formula & space group & method & states at the Fermi level [per eV per atom] \\
\hline
Ir3ZnSr4O12 & P-1, No. 2 & r2SCAN & 0.15 \\
Pt8SrP2 & C2/m, No. 12 & r2SCAN & 0.43 \\